{"formula": "RbSc2Cl7", "sg": "Cmmm", "case": "-1.5% biaxial strain in the (001) plane", "xc": "r2SCAN+D3(BJ)", "static dielectric constant κ": 11}
{"formula": "orthorhombic Bi2SiO5", "sg": "Cmc2_1", "case": "uniaxial [100] strain of -1%", "xc": "r2SCAN+D3(BJ)-ATM+SOC", "atomic volume [Å^3/atom]": 14}